Computed values

Q: What does hybrid DFT (HSE06) give for substitutional Cr on the Hf site (Cr$_{Hf}$) in HZO in No. 7 (polar orthorhombic phase, Hf and Zr in alternate (001) planes, charge -2, spin 2, about C1 symmetry, nucleus: O with 2 Zr at 1.95 to 2.05 Å and 1 Cr at 2.28 Å, 2.28 Å from the atom with the most spin)?
A: The atomic p spin population ρ$_{p}$ (PAW sphere) is 0.016 electrons.

Q: What does transition-state theory on PBEsol give for a single P adatom on Pd(111) (remark: the same calculation in r2SCAN+rVV10 missed its lab check on barriers)?
A: The hop frequency per pathway in the easiest direction at 25 °C is 7.4e+07 s⁻¹, the hop frequency per pathway in the easiest direction at 100 °C is 7.2e+08 s⁻¹, the hop frequency per pathway in the easiest direction at 250 °C is 9.6e+09 s⁻¹ and the hop frequency per pathway in the easiest direction at 400 °C is 4.1e+10 s⁻¹.

Task: estimate the DFT (PBEsol) result for the band of the O-H stretch of weakly hydrogen-bonded OH bonded to two Zr (one mode per cell) at the reacting site after the step O-H* + HfCl4 → O-HfCl3* + HCl on hydroxylated ($\bar{1}$11)-oriented monoclinic ZrO$_{2}$ surface with 4.5 × 10¹⁴ bridging OH/cm² (slab model with a cell area of 1.3 nm²) (remark: not checked against measurements; the product may have lower forms).
Answer: infrared band strength per cell for out-of-plane polarisation 11 km/mol

Q: What does rev-vdW-DF2//r2SCAN+rVV10 give for the reaction C(CH3)3* → H* + CH2C(CH3)2(g) (β-hydride elimination; the group's β H atom goes to a surface As atom that is two bonds from its site) at the two atoms of one dimer (As-C(CH3)3 and bare As) on otherwise clean AlAs(001)-c(4×4)β (middle dimer in its block, cell area 1.28 nm²) (remark: not checked against measurements)?
A: The ΔE$_{rxn}$ (separated products) is 1.19 eV, the reaction energy with products still adsorbed is 0.87 eV and the desorption energy of the volatile product is 0.32 eV.

Task: estimate the DFT (r2SCAN) result for the O–P complex (O$_{P}$–P$_{In}$) in zinc-blende indium phosphide in No. 216 (charge +3, C3v symmetry, local vibrational mode: the 5th highest of 5 found about its light atoms, 2-fold degenerate, in a phonon gap) (remark: its lab check passed, but had no case like this).
Answer: wave number within the harmonic approximation 245 cm^-1 and harmonic frequency ω with the defect oxygen atom labeled as ¹⁸O instead of ¹⁶O 242 cm^-1

Q: What does DFT (r2SCAN) give for the Mg–H complex (Mg$_{Al}$–H$_{i}$) in rhombohedral perovskite lanthanum aluminate (charge 0, atom: O with 1 Al at 1.84 Å, 1 Mg at 2.00 Å and 4 La at 2.54 to 2.87 Å, 2.0 Å from the defect)?
A: The ground-state Bader charge of O is -1.52 e and the Δq$_{Bader}$(O) relative to the pristine bulk is 0.03 e.

Task: estimate the HSE06 on r2SCAN+rVV10 geometries result for (Mg, Ti)-codoped w-AlN with Mg on 16.7% and Ti on 16.7% of cation sites ((0001) film, in-plane biaxial strain -3%, a single quasi-random Al$_{32}$Mg$_{8}$Ti$_{8}$N$_{48}$ configuration, best (lowest) unconstrained path found for reversing P in 48 f.u.) (remark: not checked against measurements).
Answer: barrier height for polarization switching 79.2 meV per formula unit

Q: What does r2SCAN+rVV10//rev-vdW-DF2 give for Si$_{3}$H$_{8}$* + F* → SiH$_{3}$SiH$_{2}$SiH$_{2}$* + HF* on Si-terminated TaSi$_{2}$(10$\bar{1}$2) with a F precoverage of 15.7 per nm² (periodic surface cell of 1.53 square nanometres) (remark: not checked against measurements; the surface itself rearranges; the layer rearranges into a lower form than its reference; an adsorbed state may be short-lived; it may split as it lands; the layer rearranges into a higher form than its reference, and a lower one may exist; the layer has a lower arrangement that the search missed; the search may have missed a lower arrangement of the layer; may include a further rebuilding of the surface)?
A: The reaction energy at infinite separation of the adsorbed species is 1.91 eV.

Q: What does RPBE//rev-vdW-DF2 give for the reaction Mo(CH2CHCH2)Cp(CO)2* + H* → Mo(CH2CHCH2)(CO)2* + CpH* on Mo(111) (remark: the path may rise further; the barrier may be far too high, as the path may not begin at the reactant's lowest pose; only an estimate, as no saddle converged)?
A: The E$_{TS}$ − E$_{IS}$, with the reactants adsorbed separately as the initial state is 1.59 eV.

Q: What does r2SCAN on r2SCAN+rVV10 geometries give for one Cl2 molecule in a-TiSi$_{2}$O$_{6}$ (at one cell's bottleneck, in a ring of 4 Ti, 5 Si and 9 O atoms, centred 1.96 Å from the nearest atom of the undisturbed glass, closest contact Cl to O 2.65 Å) (remark: not checked against measurements; a learned potential made the glass; for the intact gas, which may also react with the glass)?
A: The gas permeation barrier, taken as the maximum insertion energy along the easiest path through the glass with respect to the free gas is 2.28 eV and the diffusion barrier (highest point on the lowest-barrier path through the glass, relative to the lowest-energy site) is 2.38 eV.

Task: estimate the DFT (PBEsol) result for (Nd, F) co-doped anatase TiO$_{2}$ (1 Nd_Ti + 1 F_O in 16 f.u.) (most stable of the configurations tested, unstressed, P1 space group, axes in the ideal anatase setting with a ≤ b) (remark: not checked against measurements; the cell is polar, so this may be a frozen ferroelectric's response; includes local shifts around the defects).
Answer: ionic polarisation (point-charge model, formal valences) 2.8 μC cm⁻²

Task: estimate the G0W0@ωB97X-D3(BJ)//ωB97X-D3(BJ) result for gaseous Si(CF3)Cl (name: chloro(trifluoromethyl)silicon).
Answer: ionization energy of occupied level 1, counted from the highest, degenerate levels grouped 10.2 eV, ionization energy of occupied level 2, counted from the highest, degenerate levels grouped 12.9 eV, ionization energy of occupied level 3, counted from the highest, degenerate levels grouped 13.1 eV, ionization energy of occupied level 4, counted from the highest, degenerate levels grouped 13.4 eV, ionization energy of occupied level 5, counted from the highest, degenerate levels grouped 15.2 eV and ionization energy of occupied level 6, counted from the highest, degenerate levels grouped 15.8 eV

Task: estimate the DFT (r2SCAN) result for Ta interstitial in a-Al$_{2}$O$_{3}$ (charge state q = 0, lowest-energy site per supercell, averaged over supercells) (remark: not checked against measurements; a learned potential made the glass).
Answer: solution energy relative to bulk Ta 4.41 eV and solution energy relative to a free Ta atom -3.51 eV

Task: estimate the hybrid DFT (HSE06) result for O interstitial in the interfacial region of Al$_{2}$O$_{3}$ on As-terminated (001) In$_{0.5}$Ga$_{0.5}$As (0.2 Å into the In0.5Ga0.5As from interface 1, the upper As-terminated (001) face of In0.5Ga0.5As against Al2O3, bonded to 1 Al + 1 As at charge +2, bonded to 1 Al + 1 As at charge 0) (remark: one site in one model).
Answer: net spin polarization N↑ − N↓ in charge state +2 0.00 Bohr magnetons, closest-neighbor bond length of the O atom, to Al, charge state +2 1.746 Å and IAO charge on the oxygen atom (q = +2) -0.84 e

Task: estimate the DFT (r2SCAN) result for a Si DB with three C nearest neighbours near the interface of SiO$_{2}$/4H-SiC, polar faces (0.8 Å into the 4H-SiC from interface 1, the Si face, (0001), of 4H-SiC against SiO2, total charge 0, reaction: Si-H → bare Si + H on a nearby anion) (remark: one path at one site in one model; the end is hardly a minimum; the same calculation in HSE06 missed its lab check).
Answer: reverse activation energy 0.03 eV and energy difference between final and initial states, E$_{f}$ − E$_{i}$ 3.05 eV

Q: What does DFT (r2SCAN) give for substitutional P on the N site (P$_{N}$) in 2H-aluminum nitride (charge +4, atom: Al with 4 N at 1.83 to 2.01 Å, 2 Al at 2.55 to 2.56 Å and 1 P at 2.57 Å, 2.6 Å from the defect) (remark: metastable, as the same atoms form a lower defect)?
A: The ground-state Bader charge of Al is 2.40 e and the Δq$_{Bader}$(Al) relative to the pristine bulk is 0.00 e.

Q: What does DD-PBE0 on HSE06 geometries give for the Ge–vacancy complex (Ge$_{Y}$–V$_{O}$) in bixbyite yttrium oxide (charge 0, spin 1/2, on the Y site with 6 O at a mean 2.28 Å, about C1 symmetry, nucleus: O with 1 Ge at 1.92 Å and 3 Y at 2.32 to 2.43 Å, 1.92 Å from the atom with the most spin) (remark: this charge is never the stable one)?
A: The isotropic hyperfine interaction with the oxygen-17 nucleus is -10.9 MHz, the ¹⁷O anisotropic HFCC A$_{aniso}$ (A∥ = A$_{iso}$ + 2A_aniso) is -7.75 MHz, the ¹⁷O C$_{Q}$ is -3.09 MHz and the Voronoi atomic spin population ρ is 0.043 electrons.

Q: What does DD-RSH-CAM give for substitutional H on the Sb site (H$_{Sb}$) in Al$_{4}$Sb$_{3}$As in No. 215 (alloy with ordered site occupancies) (remark: spin-orbit coupling matters here, and is left out; a charge may not be stable)?
A: The (-2/0) thermodynamic transition level above the valence band edge is 1.23 eV and the (-2/0) thermodynamic transition level below the conduction band edge is 0.24 eV.

Q: What does LAK on r2SCAN geometries give for an In atom (with a share of the trapped electrons; neighbours O at 2.13, 2.20, 2.24, 2.39 and 2.42 Å; nearest metal Zn at 2.60 Å; 3.0 Å from the defect) at interstitial H (charge -1; as a hydroxyl; nearest metals Zn at 2.5 Å, Zn at 2.5 Å, Zn at 2.6 Å, Zn at 2.7 Å and In at 2.9 Å) in In-Zn-O in the amorphous phase (In:Zn at. ratio 1:5) (remark: such values missed their lab check, which had only other elements; a learned potential made the glass; it may ionize in a larger cell; metals trap two of the electrons, and in HSE06 such forms are almost never as stable as charge +1; includes a lasting rearrangement of the glass)?
A: The nuclear quadrupole interaction constant C_Q(¹¹⁵In) is -245 MHz and the electric-field-gradient (EFG) asymmetry η is 0.34.

Q: What does DFT (r2SCAN) give for an O atom (bonded to 4 In; 3.20 Å from the defect) at an O vacancy (charge +2; the missing O was bonded to 3 In and 1 Zn; nearest metals Zn at 2.1 Å, In at 2.2 Å, In at 2.4 Å, In at 2.6 Å and In at 3.5 Å) in amorphous In-Ga-Zn oxide (In:Ga:Zn = 2:1:3) (remark: such values missed their lab check; a learned potential made the glass; includes a lasting rearrangement of the glass)?
A: The oxygen-17 quadrupolar coupling C_Q is -2.45 MHz and the electric-field-gradient (EFG) asymmetry η is 0.48.

Q: What does hybrid DFT (HSE06) give for N on O's site next to S on O's site in wurtzite ZnO in P63mc (charge +2, spin 1/2, about C1 symmetry, nucleus: Zn with 3 O at 1.92 to 1.95 Å and 1 S at 2.33 Å, 3.24 Å from the atom with the most spin) (remark: the isotropic part lacks core polarization)?
A: The ⁶⁷Zn Fermi contact parameter a is -5.61 MHz and the ⁶⁷Zn anisotropic hyperfine constant b (A∥ = a + 2b) is 0.78 MHz.

Task: estimate the hybrid DFT (HSE06) result for the Mg–N complex (Mg$_{Si}$–N$_{O}$) in quartz (silica) in No. 154 (ground-state configuration in each charge state) (remark: depends on the cell's size; not checked against measurements).
Answer: linear pressure coefficient of ε(+2/+1) − E$_{VBM}$ -168 meV/GPa and d[E$_{C}$ − ε(+2/+1)]/dP 273 meV/GPa

Task: estimate the r2SCAN with half a core hole result for the O atom (of those within 4 Å) whose 1s level changes most at an O vacancy (charge 0) in In-Ga-O in the amorphous phase (In:Ga at. ratio 1:1) (remark: such values missed their lab check; a learned potential made the glass; some sites may ionize in a larger cell; some sites aren't minima in HSE06; some sites include a lasting rearrangement of the glass).
Answer: spectral centroid E$_{c}$ of the O K-edge absorption over 528–548 eV at 1 eV broadening, calibrated using the measured ZnO peak and averaged over the 3 sites with 3 In + 1 Ga coordination 538.37 eV, spectral centroid E$_{c}$ of the O K-edge absorption over 528–548 eV at 1 eV broadening, calibrated using the measured ZnO peak and averaged over the 5 sites with 1 In + 2 Ga coordination 539.32 eV, O K-edge onset shift relative to the same atom without the defect, averaged over 32 sites -0.40 eV, lowest value over 32 sites of the oxygen K-edge X-ray absorption onset shift, referenced to the same atom without the defect -1.08 eV, ΔE$_{onset}$ (O K-edge XAS, same atom with defect minus without, max over 32 sites) 0.47 eV and site-to-site variation in the shift of the oxygen K-edge onset (1σ, 32 sites) 0.33 eV

Task: estimate the PBEsol ΔSCF on r2SCAN+rVV10 geometries result for an O atom (in C7H12HfNO; bonded to H and Hf, and to La of the surface; accepting an H bond from O) of the adsorbed product of the step O-Hf(C5H5)(NMe2)2* + H2O → O-Hf(C5H5)(NMe2)(OH)* + HNMe2 (earlier: HfCp(NMe2)3 binds at O-H and loses NMe2 as HNMe2) on hydroxylated hexagonal La$_{2}$O$_{3}$(0001) surface at a coverage of 10.0 OH nm⁻² (coverage = 0.83/nm2) (remark: its lab check passed, but had no case like this; one of several forms of this termination; the surface is metastable, as it has a lower form; the product may have lower forms; a little less sure, as it converged slowly).
Answer: O 1s BE (vs. E$_{vac}$ of the adsorbate-free surface, one-point calibration to experiment) 535.05 eV